[HSE06] monoclinic hafnium oxide (P21/c), substitutional F on the O site complexed with substitutional Sc on the Hf site, charge -1, spin 1/2, on the O site with 3 Hf at a mean 2.08 Å, about C1 symmetry, nucleus: F with 1 Sc at 2.19 Å and 2 Hf at 2.19 to 2.23 Å, part of the defect, 2.19 Å from the atom with the most spin (remark: in a test radical the isotropic part was over 25% off the all-electron value): smallest-magnitude principal value of the ¹⁹F hyperfine tensor = 5.43 MHz, intermediate-magnitude principal value of the ¹⁹F hyperfine tensor = 6.20 MHz, largest-magnitude ¹⁹F HFC tensor principal component = 24.2 MHz, A_FC^core(¹⁹F) = -2.27 MHz
[r2SCAN] amorphous In-Ga mixed oxide with a molar In-to-Ga ratio of 1:5, O atom (bonded to 1 In and 2 Ga; 2.98 Å from the defect) at an O vacancy (charge +2; the missing O was bonded to 1 In and 2 Ga; nearest metals Ga at 2.5 Å, In at 2.7 Å, In at 3.4 Å, Ga at 3.6 Å and Ga at 3.7 Å) (remark: such values missed their lab check; a learned potential made the glass; includes a lasting rearrangement of the glass): ¹⁷O quadrupole coupling constant (C_Q) = 4.88 MHz, electric-field-gradient (EFG) asymmetry η = 0.34
[r2SCAN] NbSi2 (niobium disilicide) (P6222), Si vacancy diffusion, self-diffusion, chemical potentials bounded by the elemental phases or spontaneous vacancy formation, competing compounds not considered (remark: this method missed its lab check; diffusion in real samples may be far faster): diffusion activation energy at the equilibrium vacancy concentration under Nb-rich conditions = 2.28 eV, diffusion activation energy at the equilibrium vacancy concentration under Si-rich conditions = 3.09 eV
[r2SCAN] InAl7N8 (Cm), substitutional Pd on the Al site, atomically ordered alloy, substitution at the 2a Wyckoff site, 4 neighbouring N atoms, average site–N distance 1.91 Å (remark: the spin is unsure): no. of unpaired e⁻ (charge +2) = 1, no. of unpaired e⁻ (charge +1) = 2, no. of unpaired e⁻ (charge 0) = 3, no. of unpaired e⁻ (charge -1) = 2, no. of unpaired e⁻ (charge -2) = 1, no. of unpaired e⁻ (charge -3) = 0.0
[HSE06 on r²SCAN geometries] amorphous Ga-Zn oxide (Ga:Zn = 1:1), Zn atom (bonded to 4 O; 3.61 Å from the defect) at interstitial H (charge -1; as a hydroxyl; nearest metals Zn at 2.3 Å, Zn at 2.5 Å, Zn at 2.6 Å, Zn at 2.6 Å and Ga at 2.8 Å) (remark: such values missed their lab check; a learned potential made the glass; metals trap two of the electrons): ⁶⁷Zn NMR quadrupolar coupling parameter C_Q = 20.5 MHz
[r²SCAN ΔSCF on r²SCAN+rVV10 geometries] SiO2(101) (α-cristobalite, single SiOH: 4.9 nm⁻²), Hf atom (in Cl2Hf; bonded to 2 Cl, and to 2 O of the surface) of the adsorbed product of the step O-HfCl3* + H → O-HfCl2* + HCl (earlier: HfCl4 binds at O-H and loses Cl as HCl), adsorbate coverage of 0.61 per nm² (remark: not checked against measurements; the product may have lower forms; about the mean of a spin-split line; less sure for a transition metal in a compound): ΔBE(Hf 4f7/2) vs. gas-phase HfCl4 (reference Hf bonded to 4 Cl) = -2.05 eV, initial-state part of BE(Hf 4f7/2) − BE(4f7/2 of Hf bonded to 4 Cl in HfCl4 gas) = -1.45 eV, final-state contribution to the Hf 4f7/2 core-level shift relative to Hf bonded to 4 Cl in gas-phase HfCl4 = -0.60 eV
[r2SCAN] amorphous In-Ga-Zn oxide (In:Ga:Zn = 2:3:1), defect-free (remark: such values missed their lab check; a learned potential made the glass): maximum mean magnitude of the ⁶⁷Zn nuclear quadrupole coupling constant C_Q over 8 quenched samples = 23.3 MHz, 1σ sample-to-sample spread in the mean absolute ⁶⁷Zn quadrupolar coupling constant C_Q across 8 quenched samples = 1.2 MHz, average magnitude of the ⁷¹Ga quadrupole coupling constant C_Q, mean of 8 quenched samples = 15.9 MHz, mean size of the quadrupole coupling C_Q of ⁷¹Ga, lowest of 8 quenched samples = 13.6 MHz, gallium-71 mean absolute C_Q (max of 8 quenched samples) = 17.7 MHz, 1σ dispersion of the mean absolute C_Q(⁷¹Ga) over 8 quenched samples = 1.4 MHz
[r²SCAN-D4/SMD//B3LYP-D4] Zr–N bond cleavage in ZrF3-NH2 (a cluster model of an oxidized zirconium nitride surface) by HF2⁻ in aqueous solution, extra explicit waters: 3, etchant: 1 M, path: new group binds to the metal first (remark: this method missed its lab check; the change with temperature is unreliable; the metal has fewer neighbors than in many solids, so may react far more easily than its film; the metal may hold too few waters; ωB97M-V's barriers on metals are below measured ones): common logarithm of the transition-state theory (TST) rate per bond per second in 1 molar etchant at 80 °C = 6.8
[harmonic transition-state theory on rev-vdW-DF2] the reaction SiF3* → SiF2* + F* on Si-terminated HfSi(210) (axes b < c < a) (remark: this method missed its lab check on barriers): log10 of the rate constant of the forward reaction in s⁻¹ at 200 °C = 10.3, log10 of the rate constant of the forward reaction in s⁻¹ at 300 °C = 10.8, log10 of the rate constant of the forward reaction in s⁻¹ at 400 °C = 11.1, 300 °C reverse rate constant per site at unit coverages, log10(k/s⁻¹) = 10.3
[HSE06-D3(BJ)//r²SCAN+rVV10] AlN(0001) covered with H, neutral Sb atom on N's site, H atop 3 of 4 outermost atoms, 1.00 nm² lateral cell (remark: includes a rearrangement of the surface; its k-points omit Γ, so the gap may be too wide): theoretical HOMO–LUMO gap of the slab, surface states included, with Sb in the sixth atomic layer = 4.12 eV, highest occupied level of the slab (with Sb in the sixth atomic layer, relative to vacuum) = -8.12 eV, lowest unoccupied level of the slab (with Sb in the sixth atomic layer, relative to vacuum) = -4.00 eV
[r²SCAN-D4/SMD//B3LYP-D4] Ge-Ge bond cleavage in GeH(GeH3)(OH)-GeH3 (a cluster model of germanium) by NH2O⁻ in aqueous solution, microsolvated by 3 extra waters, 1 mol/L etchant, associative route (remark: this method missed its lab check; the change with temperature is unreliable; ωB97M-V's barriers for Ge and SiGe are far above those from measured etch rates): common logarithm of the transition-state theory (TST) rate per bond per second in 1 molar etchant at 80 °C = 1.3
[RPBE//r²SCAN+rVV10] HfF4 (100), reaction Hf(NH2)2* + 2 F* → Hf vacancy + HfF2(NH2)2(g) at a top Hf atom (originally bonded to 6 F), 1.52 nm² slab cell (remark: not checked against measurements): etch product desorption energy = 1.41 eV
[PBEsol] Ru (P63/mmc), adsorbed atomic B on the (0001) surface, unreconstructed, with the A step (close-packed, with a square microfacet), on the vicinal (01-19) surface with terraces 10.5 Å wide on average, between A and B steps in turn, one B per 8.1 Å of step, with B at the step, in an fcc hollow, bonded to 1 Ru of the step's foot and 2 Ru of the terrace (remark: not checked against measurements; on a coarse k-mesh; may be a saddle): relative energy (lowest-energy step site set to zero) = 1.31 eV
[r2SCAN] amorphous phase of In-Ga-Zn-O with 1:1:4 cation stoichiometry, Ga atom (bonded to 4 O; 3.94 Å from the defect) at an O vacancy with one H 3.0 Å away (charge -1; as H on metal; the missing O was bonded to 1 In and 2 Zn; the metals nearest to the vacant site are In at 1.5 Å, Zn at 1.7 Å, Zn at 2.6 Å, Ga at 3.1 Å and Zn at 3.1 Å) (remark: such values missed their lab check; a learned potential made the glass; metals trap two of the electrons, and in HSE06 such forms are almost never as stable as charge +1): ⁷¹Ga quadrupole coupling C_Q (eQV_zz/h) = -13.9 MHz, electric-field-gradient (EFG) asymmetry η = 0.62
[HSE06-D3(BJ)] β-Si3N4(0001) covered with OH (6.0 nm⁻²) and NH (6.0 nm⁻²), band of the N-H stretch of weakly hydrogen-bonded NH bonded to two Si (one mode per cell) at the reacting site after the step O-H* + HfCl4 → O-HfCl3* + HCl, 1.5 nm² per periodic cell (remark: the product may have lower forms): average interatomic distance in the bonds that stretch = 1.013 Å
[HSE06 on r²SCAN geometries] amorphous Ga-Zn oxide (Ga:Zn = 1:5), O atom (bonded to 4 Zn; 2.75 Å from the defect) at interstitial H (charge -1; as H on metal; nearest metals Zn at 1.6 Å, Zn at 1.6 Å, Zn at 2.8 Å, Zn at 2.9 Å and Zn at 3.2 Å) (remark: such values missed their lab check; a learned potential made the glass; usually not the lowest form at this charge; includes a lasting rearrangement of the glass): ¹⁷O quadrupole coupling constant (C_Q) = -2.75 MHz
[PBEsol ΔSCF on r²SCAN+rVV10 geometries] bare CoSi2(111), ending in a Si-Co-Si trilayer, O atom (bonded to C and Ti, and to Si of the surface; one of 3 alike) of intact adsorbed Ti(OMe)4, coverage 0.91 per nm² (remark: its lab check passed, but had no case like this): O 1s core-level binding energy relative to E_F (calibrated against one experimental peak) = 532.92 eV
[r²SCAN on HSE06 geometries] alpha-alumina, substitutional Zn on the Al site complexed with substitutional Zr on the Al site, charge -1, spin 1/2, about C1 symmetry, nucleus: O with 2 Al at 1.78 to 1.88 Å, 1 Zn at 1.95 Å and 1 Zr at 2.14 Å, 2.14 Å from the atom with the most spin: electric quadrupole interaction constant eQV_zz/h of O-17 = 2.38 MHz, Voronoi spin population of the atom = 0.040 electrons
[HSE06 on r²SCAN+rVV10 geometries] Ca/Sn co-substituted AlN in the layered hexagonal phase, kept flat, with cation-site fractions of 4.17% and 4.17%, respectively, unstressed, disorder represented by a single Al44Ca2Sn2N48 quasirandom cell (remark: not checked against measurements): ΔE_v relative to wurtzite (anion alignment) = 0.79 eV, CBM offset from the wurtzite phase with alignment at the anions = 0.25 eV
[rev-vdW-DF2] Al(CH3CH(CH2)CH3)2(acac) adsorbed on Al/Cu-terminated η2-CuAl(001) (axes b < c < a), acac: acetylacetonate (remark: this method missed its lab check on binding energies): Gibbs free energy change on adsorption (harmonic) at 200 °C and 10 Pa = -0.81 eV, Gibbs free energy change on adsorption (harmonic) at 300 °C and 10 Pa = -0.46 eV, Gibbs free energy change on adsorption (harmonic) at 400 °C and 10 Pa = -0.12 eV
[r²SCAN with semicore states] amorphous phase of In-Ga-Zn-O with 3:2:1 cation stoichiometry, O atom (bonded to 2 In and 1 Ga at 1.89 to 2.15 Å), pristine, quenched model 8 (remark: such values missed their lab check; a learned potential made the glass): ¹⁷O quadrupole coupling constant (C_Q) = 4.39 MHz
[r2SCAN] wurtzite aluminum nitride, N self-interstitial, total spin moment of 1 μB in the +2 charge state and 2 μB in the +1 charge state (remark: one charge would lose its carrier to a band): mass-weighted displacement ΔQ between charge states +2 and +1 = 1.69 amu^½ Å, ΔR_max between charge states +2 and +1 = 0.24 Å
[r²SCAN+rVV10] single Sc atom on free-standing monolayer 1H-WSe2 with one Se of the top layer substituted by O, transition state for permeation through the layer: vertical displacement from the sheet midplane, upward positive = -0.86 Å, Bader effective charge of Sc, positive for electron loss = 1.50 e, site-projected moment of Sc (Hirshfeld scheme) = 0.22 μ_B, total spin moment M_tot = 1 μ_B, closest Sc–Se distance = 2.37 Å, closest Sc–W distance = 2.58 Å
[TASK] an N dangling bond (backed by two Si and one Al) with Se in place of the N near the interface of Si3N4 on the polar faces of Al0.25Ga0.75N, 1.1 Å into the amorphous Si3N4 from interface 1, the metal face, (0001), of Al0.25Ga0.75N against Si3N4 (remark: one site in one model; shallow levels aren't counted; the defect moves or rebonds away from this site; the carrier is trapped on other atoms nearby): preferred charge state in the p-type limit (Fermi level at the Al0.25Ga0.75N VBM) = 2 e, stable charge state at the CBM of Al0.25Ga0.75N = 0.00 e